First-principles data

AbC/AbC-stacked ZrSSe over SnS2 (S, Zr and Se planes from the bottom up), sites labeled bottom to top, uppercase for anions and lowercase for cations, strained to the same lattice parameter | DFT-LDA (remark: not checked against measurements) | spacing of the atomic planes bounding the van der Waals gap: 2.758 Å | electrostatic potential jump from the vacuum below to the vacuum above: 24.3 mV | ω_shear (rigid layers): 20.6 cm-1 | rigid-layer compressional mode frequency: 38.0 cm-1
AbbA BcA stacking configuration of the parallel CdCl2-on-GaSe bilayer, sites labeled bottom to top, uppercase for anions and lowercase for cations, strained to the same lattice parameter | optB86b-vdW (remark: not checked against measurements; sensitive to the choice of valence shells) | spacing of the atomic planes bounding the van der Waals gap: 3.127 Å
SnSSe stacked AbC AcB on a SnSe2 layer, its Se side down and S side up (Se-Sn-S), sites labeled bottom to top, uppercase for anions and lowercase for cations, strained to the same lattice parameter | optB86b-vdW (remark: not checked against measurements; sensitive to the choice of valence shells) | spacing of the atomic planes bounding the van der Waals gap: 2.941 Å
ML GaS atop polar ML CuBiP2S6, √3×√3 overlayer rotated by 30° on a 1×1 polar layer strained to match it, the polar layer's out-of-plane polarization pointing away from GaS, which sits on the face lacking Cu | optB86b-vdW (remark: not checked against measurements) | spacing of the atomic planes bounding the van der Waals gap: 3.120 Å | electrostatic potential offset of the upper vacuum from the lower vacuum: -0.281 V
a bilayer of MoSiGeN4 (N-Ge-N-Mo-N-Si-N from the bottom) on MoSiGeN4 (N-Si-N-Mo-N-Ge-N from the bottom) in AbBcBbA BaAcAaB stacking, sites lettered from the bottom, anions in capitals | r2SCAN+rVV10 (remark: not checked against measurements) | spacing of the atomic planes bounding the van der Waals gap: 2.778 Å | ω_shear (rigid layers): 23.0 cm-1 | rigid-layer compressional mode frequency: 34.8 cm-1
a bilayer of GaSe-type GaInS2 (S-Ga-In-S from the bottom) on GaSe-type GaInS2 (S-In-Ga-S from the bottom) in AbbA BaaB stacking, sites lettered from the bottom, anions in capitals | r2SCAN+rVV10 (remark: not checked against measurements) | spacing of the atomic planes bounding the van der Waals gap: 3.155 Å | ω_shear (rigid layers): 15.4 cm-1 | rigid-layer compressional mode frequency: 28.9 cm-1
stack of two identically oriented CdI2 monolayers in the AbC BcA arrangement, anion positions in capital letters, lowest atomic plane first | r2SCAN+rVV10 | spacing of the atomic planes bounding the van der Waals gap: 3.509 Å | ω_shear (rigid layers): 11.0 cm-1 | rigid-layer compressional mode frequency: 22.0 cm-1